At the harmonic transition-state theory on optB88-vdW//rev-vdW-DF2 level, the reaction HCl* + O* → OH* + Cl* on Sc/Si-terminated ScSi(010) (axes c < a < b) (remark: the same calculation in rev-vdW-DF2 missed its lab check on barriers; the program warned about an electronic state; only an estimate, as no saddle converged; a reactant or product has no intact minimum) shows a 300 °C reverse rate constant per site at unit coverages, log10(k/s⁻¹) of -7.7. At the harmonic transition-state theory on r2SCAN+rVV10//rev-vdW-DF2 level, *CCHCHCHCHC → *CHCHCHC + *CHC on the Si-terminated (111) facet of C54-TiSi2 (remark: the same calculation in rev-vdW-DF2 missed its lab check on barriers; the surface itself rearranges; the barrier may be far too high, as the path may not begin at the reactant's lowest pose) shows a 300 °C reverse rate constant per site at unit coverages, log10(k/s⁻¹) of 6.8.